First-principles data

Calculations on Nb4ZnGe in No. 124 with r²SCAN yield a resistivity times mean free path along worst axis of 20.2 ×10⁻¹⁶ Ω m².